Simulation summary

Mg2Ag3Zn [Cmmm, no. 65], without spin polarization | DFT (r2SCAN) | average volume per atom 17.1 Å³ per atom
Na2Se2O7 [P-1, no. 2] | hybrid DFT (HSE06) | calculated E_g (direct) 5.30 eV
ordered Bi2Hf0.125Zr0.875O5 [Cm, no. 8] | r2SCANh | average volume per atom 13.3 Å³ per atom
Cs3Mo2Cl9 [P63/mmc] | r2SCAN+U+rVV10 | modulus of rigidity 9 GPa | elastic modulus 23 GPa